Be + Cl system (two neutral atoms in free space), lowest electronic state found, classical scattering by the repulsive part of the potential, by centre-of-mass energy; scalar-relativistic CCSD(T) (remark: not checked against measurements); momentum-transfer cross section at 100 eV 1.82 Å²; momentum-transfer cross section at 300 eV 0.840 Å²; momentum-transfer cross section at 1000 eV 0.326 Å²; momentum-transfer cross section at 3000 eV 0.111 Å²
wurtzite ZnO (P63mc), N on O's site, charge +1, spin 1, about C1 symmetry, nucleus: O with 4 Zn at 1.96 to 1.99 Å, 3.15 Å from the atom with the most spin; PBEsol on HSE06 geometries (remark: this charge is never the stable one); a<sub>iso</sub>(¹⁷O) -1.79 MHz; anisotropic ¹⁷O hyperfine coupling constant b (A∥ = a + 2b) -4.00 MHz; ¹⁷O quadrupolar coupling constant C<sub>Q</sub> -0.78 MHz; net unpaired spin inside the atomic Voronoi polyhedron 0.046 electrons
hydroxylated monoclinic HfO<sub>2</sub> (-111) facet with 2.3 terminal OH and 2.3 μ-OH groups per nm², C atom (bonded to H, 2 C and Ru; one of 9 alike) of intact adsorbed RuCp2, coverage 0.76 per nm²; HSE06 ΔSCF on r²SCAN+rVV10 geometries (remark: not checked against measurements); core-level C 1s binding-energy shift (relative to C bonded to H, 2 C and Ru in gaseous RuCp2) -0.46 eV
clean rutile TiO<sub>2</sub>(110), surface Ti atom (bonded to 5 O, and to Cl of the adsorbate; 1.4 Å below the adsorbate-free surface's top heavy atom; one of 3 alike) beside the adsorbed product of the step HfCl4 → HfCl3* + Cl*, coverage 0.87 per nm²; r²SCAN ΔSCF on r²SCAN+rVV10 geometries (remark: its lab check passed, but had no case like this; the product may have lower forms; less sure for a transition metal in a compound); Ti 2p3/2 initial-state shift vs. the substrate line 0.17 eV
amorphous indium gallium zinc oxide with an atomic ratio of In:Ga:Zn = 5:1:6, Zn atom (bonded to 4 O at 1.97 to 2.05 Å), defect-free, quenched sample 2; r²SCAN with semicore states (remark: such values missed their lab check; a learned potential made the glass); ⁶⁷Zn C_Q 17.7 MHz
gaseous SiCl3(dmp), name: trichloro(3-dimethylaminopropyl)silane; B2GP-PLYP-D3(BJ)//ωB97X-D3(BJ) (remark: not checked against measurements); vertical ionization energy 8.60 eV; adiabatic IE 7.71 eV; EA_adiab 0.27 eV; anion VDE 2.21 eV
a-Si:H (10% H, H<sub>12</sub>Si<sub>108</sub> cell), reaction Si-H + HF → Si-F + H2 of one molecule with one Si-H bond, at one 1.49 Å bond picked for a low transition state, with the attacked Si bonded to H at 1.49, H at 1.49, Si at 2.30 and Si at 2.30 Å, and the leaving H to Si at 1.49 Å, the 2nd of 2 such; r²SCAN+rVV10 (remark: not checked against measurements; a learned potential made the glass; some cells of the glass have a lower form); pre-reaction complex (PRC) formation energy from the free gas molecule and the empty glass host -0.41 eV
gaseous MoO2Cl2(NMe3)⁺, doublet, in loosely held pieces, cation of: dichlorodioxo(trimethylamine)molybdenum; ωB97X-D3(BJ); Mo-O distance (min.) 1.662 Å; Mo-Cl distance (min.) 2.219 Å; r(Mo-N) 3.976 Å
C14 Be<sub>2</sub>W, r2SCAN structure; r²SCAN + Boltzmann transport with a constant mean free path (remark: this method missed its lab check; the mean Hall coefficient's sign depends on the scattering that is assumed); ordinary Hall coefficient R<sub>0</sub> at 295 K in a weak field parallel to a (negative for electron-like carriers) 3.58 ×10⁻¹⁰ m³/C; ordinary Hall resistivity per unit field ρ<sub>H</sub>/B at 295 K for weak B along c (negative for electron-like conduction) 5.03 ×10⁻¹⁰ m³/C; 295 K ordinary Hall coeff. (low field, avg. over directions, − for electrons, + for holes) 4.07 ×10⁻¹⁰ m³/C
ring-C5 adsorbed on Rh(211), ring-C5: a ring of bare carbon atoms; rev-vdW-DF2 (remark: the surface itself rearranges); nearest-neighbour C_ads–Rh_surf distance 1.86 Å; longest C–C bond in the adsorbed species 1.49 Å
gaseous Co(guan)3, guan: N,N'-diisopropyl-2-dimethylamidoguanidinato; PBE0-D3(BJ); dipole moment of the molecule, μ 0.40 D; highest occupied molecular orbital eigenvalue, ε<sub>HOMO</sub> -5.15 eV; calculated H-L gap 4.89 eV; ZPVE 2294.8 kJ/mol; absolute entropy at 298 K (standard state) 1059 J/(mol K); harmonic wavenumber of the strongest infrared band 1582 cm^-1
hexagonal Os (No. 194), cobalt diffusing by the vacancy mechanism, on Os's site, paired with a vacancy of Os; r²SCAN (remark: not checked against measurements); E<sub>m</sub> in the (001) plane 2.84 eV; upper bound on the barrier to 3D long-range migration, E<sub>m</sub> 2.88 eV; maximum saddle-point energy of the dopant-moving jumps, with the lowest dopant–vacancy pair as zero 1.59 eV; solute–vacancy binding energy (positive = attractive) 0.13 eV